First-principles data

At the r2SCAN+rVV10 on rescaled rev-vdW-DF2 geometries level, subsurface O_i in MoSi2(112) (tetragonal, Si termination) (least tightly bound of 4 adsorbed O per cell (4.8 per nm²), incorporated at its most favorable site 2.15 to 4.3 Å into the slab, with the others kept on the surface) (remark: the same calculation in rev-vdW-DF2 missed its lab check on pure metals; a host atom moved far off its site) shows a ΔE relative to on-surface O of 3.90 eV. According to rev-vdW-DF2, subsurface interstitial O under the Rh(111) surface (the most weakly bound atom of an adsorbed layer of 10.6 O atoms/nm² (6 per cell), with the others left on the surface, most stable site up to 2.15 Å deep) (remark: this method missed its lab check on pure metals) has a ΔE relative to on-surface O of 1.69 eV. At the rev-vdW-DF2 level, an interstitial O atom beneath the Al3Ta(110) surface with Al termination (weakest-bound of 3 O_ads per cell (4.3 nm⁻²) taken to its lowest-energy O_sub site ≤ 2.15 Å deep, the rest remaining O_ads) (remark: this method missed its lab check on pure metals) shows a ΔE relative to on-surface O of 1.88 eV. According to rev-vdW-DF2, interstitial O in the subsurface of Al/Sc-terminated Al3Sc(111) (least tightly bound of 9 adsorbed O per cell (10.3 per nm²), incorporated at its most favorable site 2.15 to 4.3 Å into the slab, with the others kept on the surface) (remark: this method missed its lab check on pure metals; the layer reconstructs the surface, and other reconstructions may be lower) has a ΔE relative to on-surface O of 1.24 eV. According to BEEF-vdW on rescaled rev-vdW-DF2 geometries, subsurface interstitial O under the Al/Co-terminated CoAl(110) surface (the most weakly bound atom of an adsorbed layer of 10.3 O atoms/nm² (7 per cell), with the others left on the surface, most stable site 2.15 to 4.3 Å deep) (remark: the same calculation in rev-vdW-DF2 missed its lab check on pure metals; magnetic, but relaxed without spin; reference state: magnetic, but relaxed without spin) has a ΔE relative to on-surface O of 2.63 eV. According to BEEF-vdW on rescaled rev-vdW-DF2 geometries, an interstitial O atom beneath the Al3Ti(110) surface with Al termination (weakest-bound of 7 O_ads per cell (10.0 nm⁻²) taken to its lowest-energy O_sub site ≤ 2.15 Å deep, the rest remaining O_ads) (remark: the same calculation in rev-vdW-DF2 missed its lab check on pure metals; the layer reconstructs the surface, and other reconstructions may be lower; metastable, as a structure with another adatom moved lies lower; reference state: metastable, as a structure with one of the layer's atoms under the surface lies lower) has a ΔE relative to on-surface O of 0.25 eV. According to BEEF-vdW on rescaled rev-vdW-DF2 geometries, subsurface interstitial O under the Ir(111) surface (the most weakly bound atom of an adsorbed layer of 5.2 O atoms/nm² (3 per cell), with the others left on the surface, most stable site 2.15 to 4.3 Å deep) (remark: the same calculation in rev-vdW-DF2 missed its lab check on pure metals) has a ΔE relative to on-surface O of 3.72 eV. According to BEEF-vdW on rescaled rev-vdW-DF2 geometries, O absorbed interstitially just under the Al-terminated (001) surface of CuAl2 (θ phase) (least tightly bound of 7 adsorbed O per cell (9.6 per nm²), incorporated at its most favorable site 2.15 to 5 Å into the slab, with the others kept on the surface) (remark: the same calculation in rev-vdW-DF2 missed its lab check on pure metals; the layer reconstructs the surface, and other reconstructions may be lower; a whole plane shifted sideways, so it may depend on the slab's size) has a ΔE relative to on-surface O of 0.50 eV. At the rev-vdW-DF2 level, subsurface interstitial O under the Al/Ir-terminated IrAl(110) surface (the most weakly bound atom of an adsorbed layer of 5.9 O atoms/nm² (3 per cell), with the others left on the surface, most stable site up to 2.15 Å deep) (remark: this method missed its lab check on pure metals; metastable, as a structure with another adatom moved lies lower) shows a ΔE relative to on-surface O of 2.55 eV. According to RPBE on rescaled rev-vdW-DF2 geometries, subsurface interstitial O under the Ni-terminated δ-Ni2Si(100) surface (axes b < a < c, the most weakly bound atom of an adsorbed layer of 5.7 O atoms/nm² (3 per cell), with the others left on the surface, most stable site 2.15 to 4.3 Å deep) (remark: the same calculation in rev-vdW-DF2 missed its lab check on pure metals; reference state: metastable, as a structure with a displaced host atom lies lower) has a ΔE relative to on-surface O of 2.44 eV. At the rev-vdW-DF2 level, an interstitial O atom beneath the CoSi2(111) surface with Si termination (weakest-bound of 5 O_ads per cell (10.1 nm⁻²) taken to its lowest-energy O_sub site ≤ 2.58 Å deep, the rest remaining O_ads) (remark: this method missed its lab check on pure metals; the thin clean slab is slightly more stable with its upper planes slid; the layer reconstructs the surface, and other reconstructions may be lower; metastable, as a structure with a displaced host atom lies over 1 eV lower; reference state: metastable, as a structure with a displaced host atom lies lower) shows a ΔE relative to on-surface O of 0.93 eV. According to rev-vdW-DF2, an interstitial O atom beneath the TaSi2(10-12) surface with Si termination (least tightly bound of 5 adsorbed O per cell (4.9 per nm²), incorporated at its most favorable site 2.15 to 4.3 Å into the slab, with the others kept on the surface) (remark: this method missed its lab check on pure metals) has a ΔE relative to on-surface O of 3.02 eV. At the RPBE on rescaled rev-vdW-DF2 geometries level, an interstitial O atom beneath the NiSi2(111) surface with Si termination (least tightly bound of 3 adsorbed O per cell (5.9 per nm²), incorporated at its most favorable site 2.58 to 5.16 Å into the slab, with the others kept on the surface) (remark: the same calculation in rev-vdW-DF2 missed its lab check on pure metals; the layer reconstructs the surface, and other reconstructions may be lower; reference state: metastable, as a structure with a displaced host atom lies lower) shows a ΔE relative to on-surface O of 1.78 eV. According to BEEF-vdW on rescaled rev-vdW-DF2 geometries, interstitial O in the subsurface of Ni/Si-terminated NiSi(111) (axes b < a < c, the most weakly bound atom of an adsorbed layer of 5.2 O atoms/nm² (4 per cell), with the others left on the surface, most stable site up to 2.15 Å deep) (remark: the same calculation in rev-vdW-DF2 missed its lab check on pure metals; the layer reconstructs the surface, and other reconstructions may be lower) has a ΔE relative to on-surface O of 1.68 eV. At the r2SCAN+rVV10 on rescaled rev-vdW-DF2 geometries level, interstitial O in the subsurface of Al/Rh-terminated RhAl(110) (least tightly bound of 8 adsorbed O per cell (10.6 per nm²), incorporated at its most favorable site 2.15 to 4.3 Å into the slab, with the others kept on the surface) (remark: the same calculation in rev-vdW-DF2 missed its lab check on pure metals; the layer reconstructs the surface, and other reconstructions may be lower; a whole plane shifted sideways, so it may depend on the slab's size) shows a ΔE relative to on-surface O of 4.21 eV. According to r2SCAN+rVV10 on rescaled rev-vdW-DF2 geometries, interstitial O in the subsurface of Al/Ni-terminated NiAl(110) (weakest-bound of 7 O_ads per cell (10.0 nm⁻²) taken to its lowest-energy O_sub site ≤ 2.15 Å deep, the rest remaining O_ads) (remark: the same calculation in rev-vdW-DF2 missed its lab check on pure metals) has a ΔE relative to on-surface O of 0.88 eV.